DFT results

Within r²SCAN, an extra H atom in amorphous MoN (in one cell, at the highest saddle of the easiest endless path, with nearby atoms N 1.39, Mo 1.91, Mo 1.91 Å away) (remark: a learned potential made the glass) is found to have a Bader charge on H of -0.06 e, a H partial volume (approx.) of 1.2 Å³ and a Δr_max over all host atoms (found for Mo) of 0.38 Å.
Within CCSD(T)-corrected RPA+rSE//r²SCAN+rVV10, EtOH adsorbed on β-Si3N4(0001) with 6.0 NH2 and 6.0 NH per nm² (coverage 0.67 per nm², intact) (remark: not checked against measurements) is found to have an adsorption energy, defined as E(adsorbate/surface) − E(surface) − E(free adsorbate) of -0.49 eV.